Calculated properties

We ran SevenNet-l3i5 (machine-learned potential) on the (100) surface of HfAu4Ga (space group Cmmm) (4.9 Å film) and found that its surface energy γ is 0.60 J/m2.
We ran HSE on a monoclinic Hf₂CoAu(100) slab (space group P2₁/m, #11) (10.0 Å film) (remark: doubtful: it includes the strain energy of another functional's geometry) and found that its surface energy γ is 1.78 J/m2.
When a tetragonal YRhAu₂(100) slab (space group I4/mmm, #139) (8.0 Å film) is calculated with HSE (remark: doubtful: it includes the strain energy of another functional's geometry), the surface energy γ is 1.59 J/m2.
We ran r2SCAN+rVV10 on a tetragonal TiIrO₄(110) slab (space group I4₁md, #109) (6.9 Å film) (remark: doubtful: it includes the strain energy of another functional's geometry) and found that its surface energy γ is 1.92 J/m2.
We ran optPBE-vdW on the (010) surface of NiCo2Se4 (space group C2/m) (3.5 Å film) (remark: doubtful: it includes the strain energy of another functional's geometry) and found that its surface energy γ is 0.44 J/m2.
When a hexagonal AuCuGa₂O₄(112̄0) slab (space group P6̄m2, #187) (4.5 Å film) is calculated with HSE, the surface energy γ is 1.01 J/m2.
When a rhombohedral BaTiF₆(112̄0) slab (space group R3̄m, #166) (11.1 Å film) is calculated with GGA-PBEsol, the surface energy γ is 0.20 J/m2.
When a tetragonal BaAgSeF(100) slab (space group P4/nmm, #129) (4.3 Å film) is calculated with r²SCAN, the surface energy γ is 0.60 J/m2.